First-principles data

1. Sr2Sc4SO7 [No. 12]: PBEsol electron effective mass m* 0.80 m_e
2. Ba3Sr2CaPd3Ag3 [No. 5]: r2SCAN+D3(BJ) volume 29.7 Å³/atom
3. MoCo5 [No. 189], (10-10) surface plane, 3.8 Å film: HSEsol electronic density of states near the Fermi level (within about 0.2 eV) 0.144 states/eV per atom, spin polarization near the Fermi level -12.61 %, maximum local spin moment 2.357 μB
4. MnPt2Cu6 [No. 12], (100) surface plane, 15.8 Å film: PET-OMat-S (machine-learned potential) (remark: not the ground state) E_surf 1.69 J m⁻²